Compound  Theory  net charge of the adsorbed species by Bader analysis [e]  Δφ on adsorption at 1.24 nm² per adsorbate [eV]  Highest harmonic vibrational frequency of the adsorbate [1/cm]
SiHBr2(ads) on Si-terminated MoSi2(112), tetragonal phase  rev-vdW-DF2  -0.21  0.28  2133